Computed values

ZnGa2O4 (Imma), (110) surface, ending in half a plane of Ga over ZnGaO4
functional: r2SCAN meta-GGA
energy of occupied surface states above the valence band maximum: 0.33 eV
mean of the two principal surface stresses (tension positive): 0.4 N/m

orthorhombic CdP₂(010) slab (Pna2₁), terminated by P over Cd
functional: r2SCAN meta-GGA
energy of occupied surface states above the valence band maximum: 0.48 eV
bulk CBM minus lowest unoccupied surface-state energy: 0.81 eV
mean of the two principal surface stresses (tension positive): 0.5 N/m

SnGe4O9 (C2), (100) surface, ending in O over Ge (out of GeO), O (out of GeO) and O
functional: r2SCAN meta-GGA
energy of occupied surface states above the valence band maximum: 1.31 eV
mean of the two principal surface stresses (tension positive): -0.5 N/m

monoclinic LaCsP₄O₁₂(102̄) slab (P2₁), terminated by half a plane of O over O
functional: r2SCAN meta-GGA
energy of occupied surface states above the valence band maximum: 0.68 eV
mean of the two principal surface stresses (tension positive): 0.5 N/m